At the rev-vdW-DF2 level, substitutional S at the Ti site 0.2 Å below the Si/Ti-terminated Ti<sub>5</sub>Si<sub>3</sub>(0001) surface (S relaxes off the site) shows a perpendicular height of sulfur measured from the outermost atoms of the clean surface of -1.09 Å, a shift of S from its lattice site of 1.95 Å, a S–Ti nearest-neighbour distance of 2.30 Å, an AIM atomic charge q_S of -1.25 e and a maximal displacement magnitude among host atoms of 0.24 Å.